{"formula": "perovskite (BaTiO3)_8 cell with 1 O missing and Ba occupying 1 of the Ti positions", "case": "most favorable arrangement found, cell and ions relaxed, space group Cm (No. 8), referred to pseudo-cubic axes a ≤ b ≤ c", "xc": "LDA", "remark": "the same calculation in PBEsol on the r2SCAN+rVV10 structure missed its lab check; its symmetry isn't settled", "optical permittivity along a": 5.05, "optical permittivity along b": 5.05, "optical permittivity along c": 4.75}
{"formula": "rutile TiO2/GeO2 (110) superlattice", "case": "1 and 3 cation planes in turn, stress-free, space group Pmm2, the ideal rutile cell's axes a ≤ b", "xc": "PBEsol", "remark": "the same calculation in PBEsol on the r2SCAN+rVV10 structure missed its lab check", "optical permittivity along a": 4.99, "optical permittivity along b": 4.99, "optical permittivity along c": 5.68}